Calculated properties

We ran r2SCAN on Np2H2SeS [P-3m1, no. 164] and found that its electron mass m* in the basal (ab) plane is 0.42 m_e and its m_e* along c is 0.39 m_e.